Compound & Space group & Theory & Result \\
\hline
cubic K$_2$IrH$_6$ & Fm$\bar{3}$m, #225 & DFT-r2SCAN & energy of formation -0.23 eV/atom \\
orthorhombic MgRu$_3$B$_4$ & Cmcm, #63 & DFT-r2SCAN & unscreened plasma energy of free electrons 3.38 eV; least unscreened plasma energy over polarisations 1.77 eV; lowest plasmon 23.78 eV; sunlight absorbed by an opaque piece 52 %; daylight through a 10 nm film 23 %; width of hyperbolic range 0.15 eV \\
rhombohedral MgNiGa$_4$O$_8$ & R3m, #160 & r²SCAN+U & nearest neighbours (Ga–O) 1.89 Å; nearest neighbours (Mg–O) 1.94 Å; nearest neighbours (Ni–O) 2.03 Å \\
trigonal BaCoIrO$_6$ & P312, #149 & r²SCAN+U & hole mass (in the ab plane) 15 m_e; hole mass (along c) 8.2 m_e \\
orthorhombic TaNb$_2$Sn & Ama2, #40 & DFT-r2SCAN & absorption of a small sphere in water (400 to 700 nm) 11 μm²/μm³; absorption of a small sphere in water (700 to 1350 nm) 4.3 μm²/μm³ \\
tetragonal YRhPtSi$_2$ & I$\bar{4}$m2, #119 & DFT-r2SCAN & mean Bader basin volume (Y) 14.6 Å³; mean Bader basin volume (Rh) 18.3 Å³; mean Bader basin volume (Pt) 21.6 Å³; mean Bader basin volume (Si) 13.9 Å³ \\
monoclinic MgFeSnF$_6$ & C2, #5 & r²SCAN+U & shear modulus 21.8 GPa; Young's modulus 58.5 GPa; Poisson ratio 0.34; density 4.08 g/cm³; hydrostatic bulk modulus 59.5 GPa; universal anisotropy index 1.0 \\
monoclinic RbAg(NO$_3$)$_2$ & P2$_1$/c, #14 & DFT-r2SCAN & shear modulus 10.1 GPa; Young's modulus 26.7 GPa; Poisson ratio 0.32; density 3.62 g/cm³; hydrostatic bulk modulus 23.6 GPa; universal anisotropy index 0.49 \\
monoclinic Zr$_2$Ti$_4$C$_3$As$_3$ & C2/c, #15 & DFT-r2SCAN & mean Bader basin volume (Zr) 12.4 Å³; mean Bader basin volume (Ti) 9.3 Å³; mean Bader basin volume (C) 14.5 Å³; mean Bader basin volume (As) 22.2 Å³ \\
tetragonal Sc$_2$MnCuC & P4/mmm, #123 & DFT-r2SCAN & electrons per atom (filled shells, C 2p) 3.6; band centre from the Fermi level (filled shells, C 2p) -3.14 eV \\
tetragonal V$_2$NiRh & I4/mmm, #139 & DFT-r2SCAN & mean Bader basin volume (V) 10.0 Å³; mean Bader basin volume (Ni) 12.8 Å³; mean Bader basin volume (Rh) 17.2 Å³ \\
monoclinic SrCoC & P2$_1$/c, #14 & DFT-r2SCAN & nearest neighbours (Co–C) 1.86 Å; nearest neighbours (Sr–C) 2.87 Å \\
rhombohedral BaSr$_2$Zn$_2$Si$_2$ & R$\bar{3}$m, #166 & r²SCAN+rVV10 & mean Bader charge (Ba) 1.22 e; mean Bader charge (Sr) 1.10 e; mean Bader charge (Zn) -0.30 e; mean Bader charge (Si) -1.19 e \\
hexagonal lanthanum(III) hydroxide & - & DFT-r2SCAN & mean electron mass 0.65 m_e \\
rhombohedral Rb$_3$CaCe$_3$Se$_8$ & R$\bar{3}$m, #166 & r²SCAN+rVV10 & quadrupole coupling size (Ca) 0.887 MHz; highest NQR line (Ca) 0.190 MHz \\
orthorhombic indium(III) phosphate & C222$_1$, #20 & DFT-r2SCAN & electrons per atom (filled shells, O 2p) 4.9; band centre from the valence band top (filled shells, O 2p) -2.42 eV \\
CaCr3(BO3)4 & R32 & r²SCAN+U & field gradient Vzz (Ca) -1.53 ×10²¹ V/m²; field gradient's asymmetry (Ca) 0.00; quadrupole coupling size (Ca) 1.51 MHz; highest NQR line (Ca) 0.323 MHz; field gradient Vzz (Cr) 3.82 ×10²¹ V/m²; field gradient's asymmetry (Cr) 0.35 \\
hexagonal SrCo$_2$Ga$_9$ & P6/mmm, #191 & DFT-r2SCAN & electrons per atom (filled shells, Co 3d) 8.0; band centre from the Fermi level (filled shells, Co 3d) -2.13 eV; electrons per atom (filled shells, Ga 4s) 1.1; band centre from the Fermi level (filled shells, Ga 4s) -6.54 eV; electrons per atom (filled shells, Ga 4p) 2.2; band centre from the Fermi level (filled shells, Ga 4p) -4.00 eV \\
NbVCrFe & F-43m & DFT-r2SCAN & mean Bader charge (Nb) 0.49 e; mean Bader charge (V) 0.66 e; mean Bader charge (Cr) -0.36 e; mean Bader charge (Fe) -0.79 e \\
tetragonal Sc$_5$SnSi$_2$ & I4/mcm, #140 & DFT-r2SCAN & magnetisation 0.070 T; spin polarisation at Fermi level 64 % \\
tetragonal Cs$_2$RbH$_3$ & I4/mmm, #139 & r²SCAN+rVV10 & electron density of states mass 1.3 m_e; effective density of conduction states at 300 K 3.9e+19 per cm³; distance to the next conduction band 0.29 eV; hole mass 0.89 m_e; hole density of states mass 2.1 m_e; effective density of valence states at 300 K 7.7e+19 per cm³ \\
orthorhombic Y$_3$MgIn & Cmcm, #63 & DFT-r2SCAN & plasma frequency 2.17 eV; rms Fermi velocity 2.91 ×10⁵ m/s; resistivity times mean free path 32.5 ×10⁻¹⁶ Ω m²; lowest plasma frequency 1.91 eV; highest plasma frequency 2.38 eV; resistivity times mean free path along best axis 27.1 ×10⁻¹⁶ Ω m² \\
La2Pd4GaSi3 & P-4m2 & DFT-r2SCAN & electrons per atom (filled shells, La 5d) 2.1; band centre from the Fermi level (filled shells, La 5d) -2.55 eV; electrons per atom (filled shells, La 4f) 0.2; band centre from the Fermi level (filled shells, La 4f) -2.08 eV; electrons per atom (filled shells, Pd 4d) 9.2; band centre from the Fermi level (filled shells, Pd 4d) -3.81 eV \\
orthorhombic ZrCrFe & Amm2, #38 & DFT-r2SCAN & mean Bader basin volume (Zr) 15.2 Å³; mean Bader basin volume (Cr) 15.5 Å³; mean Bader basin volume (Fe) 16.4 Å³ \\
cubic Co$_2$TaAl & Fm$\bar{3}$m, #225 & DFT-r2SCAN & states at the Fermi level 0.19 per eV per atom \\
orthorhombic Mg$_2$Co$_5$B$_4$ & Fmmm, #69 & DFT-r2SCAN & mean Bader basin volume (Mg) 5.5 Å³; mean Bader basin volume (Co) 12.6 Å³; mean Bader basin volume (B) 9.5 Å³ \\
monoclinic FrCr$_5$Se$_8$ & C2/m, #12 & DFT-r2SCAN & volume 22.6 Å³/atom \\
tetragonal Pd$_4$Pt$_4$Sn & I4/mmm, #139 & DFT-r2SCAN & elastic constant (C11) 300 GPa; elastic constant (C12) 150 GPa; elastic constant (C13) 195 GPa; elastic constant (C33) 259 GPa; elastic constant (C44) 77.8 GPa; elastic constant (C66) 35.0 GPa \\
triclinic Sr$_3$LaMn$_2$Ti$_2$O$_{12}$ & P1, #1 & r²SCAN+U & net moment 0.00 μB/atom \\
monoclinic Cu$_2$CdB$_2$O$_6$ & P2$_1$/c, #14 & DFT-r2SCAN & net moment 0.00 μB/atom \\
monoclinic TlBiBr$_4$ & C2/c, #15 & r²SCAN+rVV10 & energy above hull 52 meV/atom; cohesive energy 2.64 eV/atom; density 5.44 g/cm³; formation energy with spin-orbit coupling -0.745 eV/atom \\
rhombohedral EuSn$_3$I$_8$ & R$\bar{3}$m, #166 & r²SCAN+rVV10 & field gradient Vzz (Eu) -0.68 ×10²¹ V/m²; field gradient's asymmetry (Eu) 0.00; quadrupole coupling size (Eu) 14.8 MHz; highest NQR line (Eu) 4.43 MHz \\